When CaCu<sub>2</sub>O<sub>3</sub> [Pmmn, no. 59] (+3% axial strain in the [100] direction) is calculated with HISS, the near-Fermi-level density of states (DOS, window half-width ≈ 0.4 eV) is 0.195 states/eV per atom, the energy relative to the unstrained structure is 5.592 meV/atom and the applied uniaxial stress (σ > 0 for tension) is 4.958 GPa.